DFT results

1. Ca5Cu6O12 (P2/c): r2SCAN+U stabilization energy of the most stable spin configuration found, collinear or not, relative to the trial's own configuration 0.0 meV per magnetic atom, energy gain of noncollinear order at fixed geometry 0.0 meV per magnetic atom, stabilisation energy of non-collinear magnetic order with respect to the lowest-energy collinear order 0.0 meV per magnetic atom, E(lowest coplanar or collinear) − E(noncoplanar) 0.0 meV per magnetic atom, energy of the FM state above the lowest magnetic order (collinear or noncollinear) 3 meV per magnetic atom, net magnetization μ₀M with unconstrained spin directions 0.00 T